First-principles data

[r2SCAN+rVV10] MFM capacitor at 0 V (ferroelectric: Pca21 Hf₀.₅Zr₀.₅O₂ (111), both electrodes: Rh (111)), 6 cation planes thick, ordered alloy, fcc Rh strained to fit the film, abrupt single-domain model, polarization counted from cubic fluorite, polarized from bottom to top, with one O vacancy just above cation plane 5 from the bottom (by its place in the cubic fluorite), on a site that is fourfold in the bulk, one per 45 Å², neutral cell, planes counted from the interface that the polarization points away from (remark: not checked against measurements): mean Bader charge per cation in cation plane 1 = 2.59 e, mean Bader charge per cation in cation plane 2 = 2.67 e, mean Bader charge per cation in cation plane 3 = 2.67 e, mean Bader charge per cation in cation plane 4 = 2.67 e, mean Bader charge per cation in cation plane 5 = 2.64 e, mean Bader charge per cation in cation plane 6 = 2.43 e
[ωB97M-V//ωB97X-D3(BJ)] gas-phase dissociation Hf(NMe2)2(NEtMe)⁺ → Hf(NMe2)2⁺ + NEtMe (remark: not checked against measurements): dissociation energy (T = 0 K) = 4.30 eV
[HSE06 ΔSCF on r2SCAN+rVV10 geometries] clean β-Si₃N₄(0001) surface, Hf atom (in C9H24HfN3; bonded to 3 N, H and 2 C, and to N of the surface) of the adsorbed product of the step Hf(NEtMe)4 → Hf(NEtMe)3* + NEtMe*, coverage 0.67 per nm² (remark: not checked against measurements; the surface is metastable, as it has a lower form; the product may have lower forms; less sure, as electrons probably drifted into a level that the hole pulls down; less sure for a transition metal in a compound): Hf 4f7/2 core-level shift (CLS) referenced to Hf coordinated by 4 N in the free Hf(NEtMe)4 molecule = 2.66 eV
[r2SCAN-D4//ωB97X-D3(BJ)] gas-phase dissociation Hguan → (CH3)2NC(NH)NCH(CH3)2 + iPr, parent molecule: N,N'-diisopropyl-N'',N''-dimethylguanidine (remark: not checked against measurements): BDE at 0 K = 2.89 eV
[PBE0-D3(BJ)//ωB97X-D3(BJ)] dissociative attachment of an electron to an isolated Al(OAc) molecule yielding OAc⁻ and atomic Al (remark: not checked against measurements): 0 K thermochemical threshold energy = 2.10 eV
[HSE06 on r2SCAN geometries] amorphous Ga-Zn oxide (Ga:Zn = 2:1), Ga atom (neighbours O at 1.89, 1.89, 1.99, 2.04 and 2.06 Å; nearest metal Ga at 2.82 Å; 2.1 Å from the defect) at an O vacancy holding one H (charge 0; as H on metal; the missing O was bonded to 2 Ga and 2 Zn; nearest metals Ga at 1.9 Å, Zn at 2.1 Å, Ga at 2.1 Å, Zn at 3.2 Å and Ga at 3.2 Å) (remark: not checked against measurements; a learned potential made the glass; this method's Ga and In couplings were 30 to 70% too small in two measured radicals; the isotropic part lacks core polarization; this form is never the stable one in HSE06): isotropic hyperfine parameter for ⁶⁹Ga = 60.1 MHz, ⁶⁹Ga principal HFCC (smallest in magnitude) = 55.3 MHz, intermediate-magnitude principal value of the ⁶⁹Ga hyperfine tensor = 56.0 MHz, largest-magnitude ⁶⁹Ga A-tensor principal component = 68.9 MHz
[r2SCAN] low quartz (silica), oxygen self-interstitial paired with a germanium dopant on a silicon site (Oᵢ–Ge(Si)), charge 0, C1 symmetry, atom: the defect's O, with 1 O and 1 Si as neighbours: ω_E (stiffest axis, all other atoms clamped) = 771 cm-1, ν̃_E (intermediate-stiffness axis, all other atoms fixed) = 632 cm-1, ν̃_E (softest axis, all other atoms fixed) = 270 cm-1
[ωB97X-D3(BJ)] gas-phase reaction MoCl₄ + HCOOH → Mo(HCOO)Cl₃ + HCl: ΔS of reaction at 1 bar and 298 K = -16.5 J/(mol K), ΣZPE(products) − ΣZPE(reactants) = -10.5 kJ/mol
[ωB97M-V//ωB97X-D3(BJ)] loss of F⁻ from the loosely bound GeF₄(PH₃)⁻ complex to give GeF₃(PH₃) in the gas phase (remark: not checked against measurements): dissociation energy (T = 0 K) = 3.34 eV
[a collision-limit estimate on r2SCAN-D4//PBE0-D3(BJ)] gas-phase reaction GeCl3(NC4H8) → GeCl3 + NC4H8, NC4H8: pyrrolidino (remark: not checked against measurements): log10(k∞,max/s⁻¹) at 200 °C = -9.2, log10(k∞,max/s⁻¹) at 300 °C = -4.0, log10(k∞,max/s⁻¹) at 400 °C = -0.5
[r2SCAN] Nb5B6 (space group Cmmm), r2SCAN structure, axes a < c < b: mean Fermi velocity v_F = 6.52 ×10⁵ m/s
[r2SCAN] amorphous InGaZnO4 of low density (4.75 g/cm³), In atom (bonded to 5 O at 2.03 to 2.20 Å), defect-free, quenched sample 7 (remark: such values missed their lab check, which had only other elements; a learned potential made the glass): ¹¹⁵In quadrupolar coupling constant C_Q = 163 MHz, asymmetry parameter η of the electric field gradient tensor = 0.57
[ωB97X-D3(BJ)] gas-phase ligand exchange MoH2Cp2 + AlI3 → MoHCp2I + AlHI2: Mo-I distance (new bond, first product) = 2.78 Å, Mayer bond order of the first product's new molybdenum–iodine bond = 0.86, Hirshfeld charge of Mo in the first product = 0.39 e, length of the new aluminum–hydrogen bond in the second reaction product = 1.57 Å, Mayer bond index for the Al-H bond formed in the second product = 0.96, partial atomic charge of aluminum in the second product (Hirshfeld method) = 0.41 e
[LAK on r2SCAN geometries] amorphous In-Ga-Zn oxide (In:Ga:Zn = 3:2:1), Zn atom (bonded to 4 O at 1.90 to 2.07 Å), defect-free, quenched sample 1 (remark: such values missed their lab check; a learned potential made the glass): ⁶⁷Zn quadrupole coupling C_Q (eQV_zz/h) = 19.7 MHz
[r2SCAN+rVV10//rev-vdW-DF2] CH₃NHCHCH₂ adsorbed on the Co(0001) surface (remark: the same calculation in rev-vdW-DF2 missed its lab check on binding energies): harmonic Gibbs free energy of adsorption at 10 Pa and 200 °C = -0.25 eV, harmonic Gibbs free energy of adsorption at 10 Pa and 300 °C = 0.04 eV, harmonic Gibbs free energy of adsorption at 10 Pa and 400 °C = 0.32 eV
[r2SCAN+rVV10//PBE0-D3(BJ)] gas-phase reaction SiF3N(CH3)2 → SiF3N(CH2)(CH3) + H (remark: not checked against measurements): reaction enthalpy at 298 K = 372.3 kJ/mol
[rev-vdW-DF2] NH adsorbed on the Ru(101̄1) surface: net QTAIM charge on the adsorbate = -0.69 e, adsorption-induced work function change at a coverage of one adsorbate per 0.93 nm² = -0.31 eV, highest-frequency harmonic mode of the adsorbate = 3311 cm-1
[RPBE//r2SCAN+rVV10] GaN(0001) with co-adsorbed H on surrounding sites, reaction Mg(C5H5)2(g) + NH2* → NH(MgC5H5)* + C5H6(g) (exchange with a surface group; the two bonds swap partners) at a surface Ga atom, H on three top atoms in four, a neighbouring Ga bears H, 1.05 nm² cell (remark: not checked against measurements; the surface rearranged as it relaxed): E_ads before reaction (negative = bound) = 0.10 eV, energy of reaction between isolated reactants and isolated products = 0.33 eV, pre-desorption reaction energy, from separated reactants to adsorbed products = 0.59 eV, energy cost of desorbing the gaseous product from the surface = -0.26 eV
[r2SCAN-D4//ωB97X-D3(BJ)] the product complex of the gas-phase protolysis MoCp(CO)2(NO) + N2H4 → Mo(NH2NH)(CO)2(NO) + CpH, singlet (remark: not checked against measurements): enthalpy change from the free reactants at 298 K = 64.4 kJ/mol
[transition-state theory on r2SCAN+rVV10] amorphous Al₂O₃ surface with an OH density of 7.2 nm⁻², reaction [C6H6N]* + MoOF4 → F* + [C6H6N]MoOF3 at a full inhibitor layer of aniline (bound by aniline + OH* → C6H6N* + H2O; 4.5 per nm²), less one molecule per cell,, 1.11 nm² cell, gas at 10 Pa (remark: not checked against measurements; from a constrained structure, not a true saddle; in the adsorbed product the ligand only bridges to the surface; its electronic state is in doubt; one patch of a glass that a learned potential made; the slab has a lower form; with estimated vibrations): base-10 logarithm of the per-site net rate in s⁻¹ at 250 °C, assuming no competing reactions = 0.7, base-10 logarithm of the per-site net rate in s⁻¹ at 400 °C, assuming no competing reactions = 0.3, base-10 logarithm of the per-site net rate in s⁻¹ at 550 °C, assuming no competing reactions = 0.1
[PBEsol] Pca2_1 ZrO₂:Ce (12.5% of cation sites) with the dopants placed in successive adjacent cation planes perpendicular to the polar phase's c axis, stress-free, Zr28Ce4O64 cell, uniform polarization reversal with oxygen crossing the cation planes, through Pbcm (remark: not checked against measurements): ferroelectric switching barrier = 136.1 meV per formula unit, E_reversed − E_initial (dopants fixed in place) = -0.1 meV per formula unit, spontaneous polarization P_s (half the switched charge along c) = 71.6 μC cm⁻²
[r2SCAN on r2SCAN+rVV10 geometries] Si₀.₅Ge₀.₅(100)(2×1) surface with one hydrogen atom bonded to each end of every dimer, C atom (in C9H24HfN3; bonded to 2 H, N and C; one of 3 alike) of the adsorbed product of the step Si-H* + Hf(NEtMe)4 → Si-Hf(NEtMe)3* + HNEtMe, coverage 0.82 per nm² (remark: one random arrangement of the alloy; the product may have lower forms): Bader atomic charge q(C) in the electronic ground state = 0.45 e, atoms-in-molecules (AIM) charge on C with the core vacancy present and its charge counted = -0.71 e, Bader electrons gained by the adsorbate upon core-hole creation (overestimates the charge transfer) = 0.16, max–min spread in initial-state C 1s chemical shifts among like atoms = 0.17 eV
[optB88-vdW//rev-vdW-DF2] SiH3Cl adsorbed on Si-terminated hexagonal MoSi2(10-11) (remark: the same calculation in rev-vdW-DF2 missed its lab check): adsorbate binding energy (negative = attractive) = -0.41 eV, formation energy E_f with respect to gaseous SiH₄, HCl and H₂ = -1.20 eV
[HSE06 at r2SCAN's lattice] AlN (aluminum nitride), antisite nitrogen on the aluminum sublattice (N(Al)), charge +2, C3v symmetry: ⟨d(N–N)⟩ over 4 N neighbors of the defect N = 1.545 Å